Er3Os4Ge13 in Pm-3n by DFT-r2SCAN => average atomic basin volume of erbium from Bader analysis 15.5 Å^3, average atomic basin volume of osmium from Bader analysis 20.4 Å^3, average atomic basin volume of germanium from Bader analysis 18.1 Å^3
Rh5Ga2Sb in No. 55 by DFT-r2SCAN => electronic density of states at the Fermi level N(EF) 0.70 per eV per atom
KBeCrS3 in No. 63 by DFT-r2SCAN => K 3p orbital occupancy per atom 6.0, mean energy of the filled potassium 3p states measured from the valence band edge -13.32 eV, Cr 3d orbital occupancy per atom 4.7, mean energy of the filled chromium 3d states measured from the valence band edge -1.83 eV, S 3p orbital occupancy per atom 4.8, mean energy of the filled sulfur 3p states measured from the valence band edge -2.41 eV
Mg2Al2Te5 in No. 164 by r2SCAN+rVV10 => K0 32 GPa
Y4NiPd3 in No. 25 by DFT-r2SCAN => interband ε2 at 3 eV 9.6, interband ε2 at 5 eV 6.5
Gd2Ni3Si5 in No. 72 by DFT-r2SCAN => maximum sphere-projected spin moment 7.04 μ_B, stabilization energy of the best altermagnetic state over the best competing magnetic state -2.3 meV per magnetic atom
Ti3Si in No. 221 by DFT-r2SCAN => avg. Bader charge (Ti) 0.67 e, avg. Bader charge (Si) -2.00 e
Bi2ZnTiO6 in No. 8 by r2SCAN+rVV10 => elastic constant C11 211 GPa, elastic constant C12 44.9 GPa, elastic constant C13 57.4 GPa, elastic constant C22 223 GPa, elastic constant C23 57.6 GPa, elastic constant C33 74.7 GPa
SiNF in Pmn21 by r2SCAN+rVV10 => computed derivative of the smallest direct gap with respect to ln V -0.92 eV, bulk modulus B 47.8 GPa
CsK2InO3 in No. 12 by DFT-r2SCAN => energy separation between the two highest valence bands 0.01 eV
Ag2In2Bi in No. 127 by DFT-r2SCAN => CIE L* 92, CIELAB red-green coordinate a* -1, CIELAB b* (+ yellow, − blue) 1, chroma in the CIE L*a*b* colour space 2
V7Ni in No. 229 by DFT-r2SCAN => mean atomic volume 13 A^3/atom
WCo2B4 in Immm by DFT-r2SCAN => minimum B–B interatomic distance 1.78 Å, closest Co–B contact distance 2.01 Å, closest W–B contact distance 2.34 Å
K4La3BiO8 in No. 166 by DFT-r2SCAN => electron effective mass for density of states calculations 2.3 m₀, Nc at 300 K 8.9e+19 per cm³, gap to the next-higher conduction band 0.46 eV, hole mass 2.1 m₀, DOS effective mass m*_DOS (holes) 8.3 m₀, NV (300 K) 6.1e+20 per cm³
ScZn11 in No. 141 by DFT-r2SCAN => G-modulus 42.9 GPa, modulus of elasticity 112 GPa, Poisson's ratio σ 0.31, volumetric mass density 7.11 g/cc, bulk modulus B 97.4 GPa, universal anisotropy index A^U 0.42
Sr2Cu3InGa4 in No. 115 by DFT-r2SCAN => elastic constant C11 119 GPa, elastic constant C12 24.0 GPa, elastic constant C13 53.9 GPa, elastic constant C33 101 GPa, elastic constant C44 42.1 GPa, elastic constant C66 27.6 GPa
Mg2RhGa3 in No. 194 by DFT-r2SCAN => Vzz(Mg) 0.77 ×10²¹ V/m², asymmetry parameter of the electric field gradient at Mg 0.00, magnitude of e²qQ/h at the Mg site 3.68 MHz, highest-frequency Mg NQR line 1.11 MHz, Vzz(Rh) -2.43 ×10²¹ V/m², asymmetry parameter of the electric field gradient at Rh 0.00
Tl2PbPu3O12 in No. 2 by r2SCAN+U => average atomic basin volume of thallium from Bader analysis 30.5 Å^3, average atomic basin volume of lead from Bader analysis 20.6 Å^3, average atomic basin volume of plutonium from Bader analysis 13.6 Å^3, average atomic basin volume of oxygen from Bader analysis 15.1 Å^3
C9H10AsNO4 in No. 2 by r2SCAN+rVV10 shifted to the HSE06 gap => long-wavelength refractive index 1.80, high-frequency dielectric constant 3.24, index of refraction at 589 nm 1.86, long-wavelength Δn 0.466, 589 nm birefringence 0.558, Abbe coefficient 16
V4CP2N in No. 164 by DFT-r2SCAN => ħω_p 4.09 eV, rms electron group velocity at EF 3.51 ×10⁵ m/s, ρ0λ product 11.0 ×10⁻¹⁶ Ω m², minimum plasma energy ħω_p 4.07 eV, maximum plasma energy ħω_p 4.10 eV, ρλ product along the best axis 10.4 ×10⁻¹⁶ Ω m²
Cs2Zr7CI18 in No. 148 by DFT-HSE06 => computed band gap 0.3 eV
Cs2AgCuBr4Cl2 in No. 139 by r2SCAN+U+rVV10 => avg. Bader charge (Cs) 0.86 e, avg. Bader charge (Ag) 0.69 e, avg. Bader charge (Cu) 0.75 e, avg. Bader charge (Br) -0.48 e, avg. Bader charge (Cl) -0.62 e
Sc2ZrS3 in No. 194 by DFT-r2SCAN => ħω_p 2.65 eV, rms electron group velocity at EF 3.52 ×10⁵ m/s, ρ0λ product 27.2 ×10⁻¹⁶ Ω m², minimum plasma energy ħω_p 1.93 eV, maximum plasma energy ħω_p 2.95 eV, ρλ product along the best axis 23.6 ×10⁻¹⁶ Ω m²
Ra2AmIrO6 in No. 225 by DFT-r2SCAN => modulus of the Am atomic spin moment with SO coupling 4.73 μ_B, modulus of the Ir atomic spin moment with SO coupling 0.55 μ_B, total spin moment (SOC included) 3.96 μB per formula unit